First-principles data

NH2NH(a) → NH2N(a) + H(a) on the Ir(111) facet by optB88-vdW//rev-vdW-DF2 (remark: not checked against measurements) -> reaction energy for separately adsorbed reactants and products 0.19 eV